| Formula | Space group | System | Method | IP [eV] |
|---|---|---|---|---|
| Ca2MgPAs | Cmc2_1 | (110) face, thickness t = 12.2 Å | HISS | 3.57 |